Computed values

As2Se3 (arsenic selenide) (C2/m), Sb_As center, 4i lattice site bonded to 3 Se, mean bond length 2.47 Å, formation energies referenced to the elements in their standard phases by r2SCAN+rVV10 with HSE06 band edges (remark: not checked against measurements) => defect formation energy with EF halfway between the VBM and CBM -0.41 eV, ground-state defect charge for EF − EV = Eg/2 0.00 e
HfZrO4 (HZO) (Cmmm), C_Hf center, chemical potentials referenced to the elemental phases by r2SCAN with HSE06 band edges (remark: not checked against measurements) => defect formation energy with EF halfway between the VBM and CBM 9.91 eV, ground-state defect charge for EF − EV = Eg/2 0.00 e